Computed values

Formula; System; Method; Remark; Ru–O distance between the reacting atoms in the transition state [angstrom]; Ru–C distance between the reacting atoms in the transition state [angstrom]
disordered RuO2 layer on Ru(0001), with 3.8 OH per nm² (a model of ruthenium's native oxide); "reaction [C2H3O2]* + Ru(tmm)(CO)3 → [C2H3O2]Ru(tmm)(CO)2* + CO (Ru(tmm)(CO)3 = tricarbonyl(trimethylenemethane)ruthenium) at a full inhibitor layer of acetic acid (bound by AcOH + OH* → C2H3O2* + H2O; 3.8 per nm²), less one molecule per cell,, 1.57 nm² cell"; r²SCAN+rVV10; "an unconfirmed saddle; one patch of a glass that a learned potential made; the reference layer relaxed to a lower form"; 2.76; 2.76